Computed values

We ran optB88-vdW on B2BrI5 [Pm] (at 8 GPa) and found that its cell volume per atom is 26.4 Å3/atom.
We ran DFT-HSE06 on La2Se3 [R-3c] and found that its calculated band-gap energy is 3.13 eV. Measurements on La2Se3 (I-43d) find a band gap of 2.3 eV.
When Al3Ru4Ti [P4/mmm, No. 123] is calculated with SCAN, the cell volume per atom is 13.4 Å3/atom.
We ran HSE06+D3(BJ) on Cd4SbAs3Br4 [Cm] (remark: doubtful: it includes the strain energy of another functional's geometry) and found that its formation energy referenced to the P21/m phases of CdSbBr and CdAsBr is 3.812 meV atom⁻¹.
When Be4OS3 [Amm2, No. 38] is calculated with r2SCAN+rVV10, the cell volume per atom is 12.8 Å3/atom.
When AgAu6LiZn4 [I4/mmm, No. 139] is calculated with LAK, the DOS within ~0.4 eV of EF is 0.239 states/eV per atom.
We ran DFT-PBEsol on ordered PbGe0.25Sn0.75 [Cmm2, No. 35] (+3.6% [001] uniaxial strain, lateral dimensions fixed) (remark: without LO-TO splitting) and found that its highest Γ-point phonon frequency is 178 cm^-1.
We ran PET-OMat-S (machine-learned potential) on cubic diamond (carbon) (uniaxial [111] strain of +1.2%) and found that its E_strain is 2.799 meV atom⁻¹ and its uniaxial stress σ (positive in tension) is 13.09 GPa.
When HfS6Zr2 [C2/m, No. 12] is calculated with DFT-r2SCAN, the Zr–neighbour distance averaged over the 6 closest atoms is 2.564 Å and the Hf–neighbour distance averaged over the 6 closest atoms is 2.539 Å.
When CdCu2S2Se2Ti [C2, No. 5] is calculated with PET-OMAD-S (machine-learned potential), the GH is 14.72 GPa, the modulus of elasticity (Hill average) is 41.38 GPa, the Poisson's ratio from the Hill-averaged bulk and shear moduli is 0.405, the longitudinal sound speed in the polycrystalline material is 4.284 km/s, the polycrystalline transverse sound velocity is 1.711 km/s and the θD from elastic constants is 209.1 K.
We ran PET-OMAD-S (machine-learned potential) on InCdBiCl6 [P312] and found that its elastic stiffness constant C44 is 6.36 GPa, its Poisson's ratio from the Hill-averaged bulk and shear moduli is 0.367, its longitudinal sound speed in the polycrystalline material is 2.502 km/s, its polycrystalline transverse sound velocity is 1.147 km/s and its θD from elastic constants is 122.6 K.
We ran SG4 on Al10TiW [P312, No. 149] and found that its DOS within ~0.4 eV of EF is 0.510 states/eV per atom.